amorphous oxide with a metal composition of In:Ga:Zn = 2:3:1, In atom (with a share of the trapped electrons; neighbours O at 2.09, 2.24 and 2.26 Å; nearest metal Zn at 2.54 Å; 1.81 Å from the defect) at an O vacancy (charge 0; the missing O was bonded to 2 In, 1 Ga and 1 Zn; nearest metals Zn at 1.4 Å, In at 1.8 Å, In at 2.3 Å, Ga at 2.7 Å and Ga at 3.8 Å) by HSE06 on r2SCAN geometries (remark: such values missed their lab check, which had only other elements; a learned potential made the glass) → quadrupole coupling C_Q of ¹¹⁵In -444 MHz, field-gradient asymmetry η 0.51